First-principles data

amorphous oxide with a metal composition of In:Ga:Zn = 3:2:1, In atom (bonded to 6 O at 2.08 to 2.53 Å), pristine structure from quench run 7 by LAK on r²SCAN geometries (remark: such values missed their lab check, which had only other elements; a learned potential made the glass) → QCC C_Q for In-115 227 MHz
amorphous oxide with a metal composition of In:Ga:Zn = 10:1:1, In atom (bonded to 5 O; to 6 O without the defect; 2.79 Å from the defect) at an O vacancy with one H 2.1 Å away (charge -1; as H on metal; the missing O was bonded to 3 In and 1 Zn; the metals nearest to the vacant site are In at 1.6 Å, In at 1.8 Å, Zn at 2.4 Å, In at 2.8 Å and In at 3.5 Å) by HSE06 on r²SCAN geometries (remark: such values missed their lab check, which had only other elements; a learned potential made the glass; it may ionize in a larger cell; metals trap two of the electrons, and in HSE06 such forms are almost never as stable as charge +1) → QCC C_Q for In-115 -325 MHz
amorphous In-Ga-O with In:Ga = 2:1, In atom (bonded to 5 O; 3.33 Å from the defect) at an O vacancy (charge +2; the missing O was bonded to 3 In; nearest metals In at 2.3 Å, In at 2.6 Å, Ga at 2.9 Å, In at 3.3 Å and Ga at 3.4 Å) by r²SCAN (remark: such values missed their lab check, which had only other elements; a learned potential made the glass) → QCC C_Q for In-115 245 MHz, asymmetry parameter of the nuclear quadrupole interaction 0.33
amorphous In-Zn oxide (In:Zn = 1:1), In atom (bonded to 6 O; 3.98 Å from the defect) at an O vacancy (charge +2; the missing O was bonded to 4 In; nearest metals In at 2.2 Å, In at 2.3 Å, In at 2.4 Å, In at 2.8 Å and Zn at 3.2 Å) by r²SCAN (remark: such values missed their lab check, which had only other elements; a learned potential made the glass) → QCC C_Q for In-115 -97 MHz, asymmetry parameter of the nuclear quadrupole interaction 0.66
amorphous In-Zn-O with In:Zn = 5:1, In atom (bonded to 6 O; to 5 O without the defect; 3.88 Å from the defect) at an O vacancy holding one H (charge +1; as H on metal; the missing O was bonded to 3 In and 1 Zn; nearest metals In at 1.8 Å, In at 2.0 Å, Zn at 2.2 Å, In at 2.4 Å and In at 3.4 Å) by r²SCAN (remark: such values missed their lab check, which had only other elements; a learned potential made the glass; includes a lasting rearrangement of the glass) → QCC C_Q for In-115 -255 MHz, asymmetry parameter of the nuclear quadrupole interaction 0.53
amorphous In-Zn oxide (In:Zn = 1:2), In atom (bonded to 5 O; to 4 O without the defect; 3.84 Å from the defect) at an O vacancy (charge +2; the missing O was bonded to 1 In and 3 Zn; nearest metals Zn at 1.6 Å, Zn at 2.2 Å, Zn at 2.2 Å, In at 3.2 Å and In at 3.3 Å) by r²SCAN (remark: such values missed their lab check, which had only other elements; a learned potential made the glass; includes a lasting rearrangement of the glass) → QCC C_Q for In-115 -208 MHz, asymmetry parameter of the nuclear quadrupole interaction 0.38
In2O3 in the amorphous state, In atom (bonded to 6 O; 2.03 Å from the defect) at an O vacancy (charge +2; the missing O was bonded to 3 In; nearest metals In at 2.0 Å, In at 2.1 Å, In at 2.2 Å, In at 3.4 Å and In at 3.6 Å) by r²SCAN (remark: such values missed their lab check, which had only other elements; a learned potential made the glass) → QCC C_Q for In-115 142 MHz, asymmetry parameter of the nuclear quadrupole interaction 0.33
amorphous In-Ga-O with In:Ga = 3:1, In atom (bonded to 7 O; to 6 O without the defect; 3.99 Å from the defect) at interstitial H (charge -1; as H on metal; nearest metals In at 1.8 Å, In at 1.9 Å, In at 2.9 Å, In at 3.2 Å and In at 3.3 Å) by LAK on r²SCAN geometries (remark: such values missed their lab check, which had only other elements; a learned potential made the glass; usually not the lowest form at this charge) → QCC C_Q for In-115 -171 MHz
amorphous oxide with a metal composition of In:Ga:Zn = 4:1:1, In atom (bonded to 6 O; 3.97 Å from the defect) at an O vacancy with one H 4.2 Å away (charge -1; as H on metal; the missing O was bonded to 1 In and 2 Ga; the metals nearest to the vacant site are Zn at 1.7 Å, In at 1.8 Å, In at 2.3 Å, In at 2.4 Å and Ga at 3.5 Å) by HSE06 on r²SCAN geometries (remark: such values missed their lab check, which had only other elements; a learned potential made the glass; metals trap two of the electrons, and in HSE06 such forms are almost never as stable as charge +1) → QCC C_Q for In-115 -190 MHz
amorphous oxide with a metal composition of In:Ga:Zn = 2:1:2, In atom (bonded to 6 O at 2.06 to 2.27 Å), pristine structure from quench run 5 by LAK on r²SCAN geometries (remark: such values missed their lab check, which had only other elements; a learned potential made the glass) → QCC C_Q for In-115 194 MHz
amorphous oxide with a metal composition of In:Ga:Zn = 1:4:1, In atom (bonded to 5 O; 3.73 Å from the defect) at an O vacancy holding one H (charge -1; as H on metal; the missing O was bonded to 2 Ga; nearest metals Ga at 1.9 Å, Ga at 2.3 Å, Zn at 2.6 Å, Ga at 2.9 Å and Zn at 3.0 Å) by LAK on r²SCAN geometries (remark: such values missed their lab check, which had only other elements; a learned potential made the glass; metals trap two of the electrons, and in HSE06 such forms are almost never as stable as charge +1) → QCC C_Q for In-115 179 MHz
amorphous In-Zn-O with In:Zn = 2:1, In atom (bonded to 5 O; to 6 O without the defect; 2.43 Å from the defect) at an O vacancy holding two H (charge 0; as two H on metals; the missing O was bonded to 4 In; nearest metals In at 1.9 Å, In at 2.1 Å, In at 2.4 Å, In at 2.6 Å and In at 3.4 Å) by LAK on r²SCAN geometries (remark: such values missed their lab check, which had only other elements; a learned potential made the glass) → QCC C_Q for In-115 259 MHz
amorphous oxide with a metal composition of In:Ga:Zn = 5:1:3, In atom (bonded to 5 O; to 4 O without the defect; 3.64 Å from the defect) at an O vacancy holding one H (charge +1; as H on metal; the missing O was bonded to 4 In; nearest metals In at 2.0 Å, In at 2.0 Å, In at 2.3 Å, In at 3.6 Å and In at 3.6 Å) by HSE06 on r²SCAN geometries (remark: such values missed their lab check, which had only other elements; a learned potential made the glass) → QCC C_Q for In-115 233 MHz
amorphous In-Ga-O with In:Ga = 1:1, In atom (bonded to 4 O at 2.01 to 2.15 Å), pristine structure from quench run 6 by LAK on r²SCAN geometries (remark: such values missed their lab check, which had only other elements; a learned potential made the glass) → QCC C_Q for In-115 324 MHz
amorphous oxide with a metal composition of In:Ga:Zn = 2:1:3, In atom (bonded to 6 O; to 5 O without the defect; 3.92 Å from the defect) at interstitial H (charge -1; as H on metal; nearest metals Zn at 1.5 Å, Zn at 1.8 Å, Zn at 1.9 Å, Zn at 2.9 Å and Zn at 3.4 Å) by r²SCAN (remark: such values missed their lab check, which had only other elements; a learned potential made the glass; usually not the lowest form at this charge; includes a lasting rearrangement of the glass) → QCC C_Q for In-115 306 MHz, asymmetry parameter of the nuclear quadrupole interaction 0.88
amorphous oxide with a metal composition of In:Ga:Zn = 3:1:1, In atom (bonded to 6 O at 2.10 to 2.28 Å), pristine structure from quench run 5 by r²SCAN with semicore states (remark: such values missed their lab check, which had only other elements; a learned potential made the glass) → QCC C_Q for In-115 165 MHz
InGaZnO4 in the amorphous state, In atom (neighbours O at 2.06, 2.08, 2.11, 2.18 and 2.18 Å; nearest metal Zn at 3.24 Å; 2.16 Å from the defect) at an O vacancy (charge +2; the missing O was bonded to 2 In and 2 Ga; nearest metals In at 2.2 Å, Ga at 2.3 Å, Ga at 2.4 Å, In at 2.7 Å and Ga at 3.3 Å) by LAK on r²SCAN geometries (remark: such values missed their lab check, which had only other elements; a learned potential made the glass) → QCC C_Q for In-115 200 MHz, asymmetry parameter of the nuclear quadrupole interaction 0.89
amorphous In-Ga-Zn oxide (In:Ga:Zn = 2:3:1), In atom (bonded to 6 O; 2.03 Å from the defect) at an O vacancy with one H 6.0 Å away (charge -1; as H on metal; the missing O was bonded to 1 In and 2 Ga; the metals nearest to the vacant site are In at 2.0 Å, Zn at 2.3 Å, Ga at 2.5 Å, Ga at 3.0 Å and In at 3.1 Å) by r²SCAN (remark: such values missed their lab check, which had only other elements; a learned potential made the glass; it may ionize in a larger cell; metals trap two of the electrons, and in HSE06 such forms are almost never as stable as charge +1) → QCC C_Q for In-115 -213 MHz, asymmetry parameter of the nuclear quadrupole interaction 0.44